Computed values

Within DFT-PBE, ordered Zr0.5Ti0.5Si (space group Pmmm) is found to have a cell volume per atom of 16.4 Å³ per atom.